{"formula": "strontium zinc platinum oxide SrZnPtO4", "sg": "No. 10", "xc": "MACE-MPA-0 (machine-learned potential)", "bulk modulus [GPa]": 101}
{"formula": "YInSc2Te2", "sg": "P4mm", "xc": "DFT-LDA", "density of states within about 0.4 eV of the Fermi level [states/eV per atom]": 0.854}
{"formula": "CsHO", "sg": "Cmc21", "case": "-1.5% biaxial strain in the (001) plane", "xc": "r2SCAN meta-GGA", "energy relative to the unstrained cell [meV/atom]": 0.872, "mean in-plane stress, positive in tension [GPa]": -0.504}
{"formula": "LaNiSiN", "sg": "No. 129", "xc": "r2SCAN meta-GGA", "formation energy [eV/atom]": -1.23}
{"formula": "LaGe2TaO8", "sg": "No. 119", "xc": "GGA-PBEsol", "electron effective mass [m_e]": 0.43}
{"formula": "tin titanium sulfide SnTi2S6", "sg": "No. 12", "xc": "rVV10", "electron effective mass [m_e]": 0.76}
{"formula": "Co3CuAl2 intermetallic", "sg": "No. 99", "case": "+3% isotropic strain within the (001) plane", "xc": "GGA-PBEsol", "calculated band gap [eV]": 0.00}
{"formula": "LaPtGe2Sn", "sg": "I4mm", "xc": "rev-vdW-DF2", "bulk modulus [GPa]": 83}
{"formula": "ordered MgSn0.5Si0.5As2", "sg": "No. 82", "xc": "GGA-PBEsol", "electron effective mass [m_e]": 0.10}
{"formula": "Ti3HfC2N2", "sg": "Cmmm", "xc": "AM05", "volume [Å³/atom]": 10.2}
{"formula": "Sc6Al2O", "sg": "Fm-3m", "xc": "GGA-PBEsol", "Poisson's ratio (Hill average)": 0.240, "longitudinal speed of sound in a polycrystal [km/s]": 6.782, "transverse speed of sound in a polycrystal [km/s]": 3.966, "elastic Debye temperature [K]": 494.3}
{"formula": "lithium cadmium gallium sulfide LiCd2GaS4", "sg": "No. 121", "case": "-3% isotropic strain within the (001) plane", "xc": "HSE06 hybrid DFT", "calculated band gap [eV]": 3.00}
{"formula": "CsHSe", "sg": "No. 40", "xc": "r2SCAN meta-GGA", "transverse speed of sound in a polycrystal [km/s]": 1.150, "elastic Debye temperature [K]": 118.5}
{"formula": "AlB3N4", "sg": "P-4m2", "case": "at 3 GPa", "xc": "r2SCAN meta-GGA", "lowest optical phonon at the zone centre (negative if imaginary) [cm⁻¹]": 295.8, "mean lattice thermal conductivity at 300 K [W/(m K)]": 240.2, "lattice thermal conductivity across the c axis at 300 K [W/(m K)]": 281.1, "lattice thermal conductivity along the c axis at 300 K [W/(m K)]": 158.5, "mean lattice thermal conductivity at 300 K with a single isotope of each element [W/(m K)]": 269.9}
{"formula": "Cu3Au-type MnPt3", "case": "+2% isotropic strain within the (111) plane", "xc": "MACE-MPA-0 (machine-learned potential)", "lowest optical phonon at the zone centre (negative if imaginary) [cm⁻¹]": 102.0}
{"formula": "Ga5In2As4Sb3", "sg": "No. 160", "xc": "GGA-PBEsol", "volume [Å³/atom]": 26.8}